Calculated properties

monoclinic hafnium oxide (space group P2₁/c, monoclinic), La_Hf–Nb_Hf center, +1 charge state, S = 1/2, symmetry close to C1; DD-PBE0 on HSE06 geometries; sum of Hf atomic spin populations -0.03 electrons; sum of La atomic spin populations 0.02 electrons; sum of Nb atomic spin populations 0.00 electrons; sum of O atomic spin populations 1.00 electrons